Compound & Case & Functional & Remark & ¹³C hyperfine tensor eigenvalue with the smallest absolute value [MHz] & Principal ¹³C hyperfine coupling constant of intermediate magnitude [MHz] & Largest-magnitude principal value of the ¹³C hyperfine tensor [MHz] & Core-polarization contribution to the ¹³C isotropic hyperfine coupling constant [MHz] \\
\hline
diamond (C) & substitutional iron atom, charge -1, spin 1/2, about C3v symmetry, nucleus: C with 4 C at 1.52 to 1.55 Å, 3.84 Å from the atom with the most spin, mean of 3 alike & HSE06 & - & 20.3 & 20.4 & 25.6 & -1.39 \\
sapphire (Al$_2$O$_3$) & defect pair of carbon substituting for oxygen and fluorine substituting for oxygen, charge +1, spin 1, about C1 symmetry, nucleus: C with 4 Al at 1.93 to 2.10 Å, part of the defect and with the most spin & HSE06 & the ground state is unsure & -48.9 & 50.7 & 58.9 & -77.4 \\
4H-SiC & calcium substituting for silicon, 4H polytype, charge 0, spin 1, on the quasi-cubic site of Si, about Cs symmetry, nucleus: C with 4 Si at 1.87 to 1.90 Å, 2.76 Å from the atom with the most spin, mean of 2 alike & HSE06 & - & 4.86 & 4.96 & 15.4 & -3.65 \\